compound; symmetry; theory; remark; result
Al2Pd8Sb; C2/m, no. 12; r2SCAN meta-GGA; -; "C11 146 GPa; C12 121 GPa; C13 120 GPa; C22 210 GPa; C23 153 GPa; C33 213 GPa"
RhRu5Y6; Immm, no. 71; r2SCAN meta-GGA; -; bulk elastic modulus 119 GPa
AgTmP2Se6; P-31c, no. 163; HSE06 hybrid DFT; 4f levels left out; calculated smallest valence-to-conduction band separation at the same k-point 2.60 eV
Zn3GdAs3; P63/mmc, no. 194; r2SCAN shifted to the HSE06 gap; -; "static refractive index n(0) 3.60; ε_inf 13.0; index of refraction n for 589 nm light 4.74; long-wavelength refractive-index anisotropy 0.015; optical anisotropy Δn (589 nm) 0.576; direct absorption edge (α = 1 μm⁻¹) 1.40 eV"